Simulation summary

| Formula | Symmetry | Functional | V/N [Å³/atom] |
|---|---|---|---|
| Ca3In2O6 | Pmc21 | r2SCANh | 13.2 |
| Ag2GeTeS2 | Imm2, No. 44 | r2SCAN+rVV10 | 24.8 |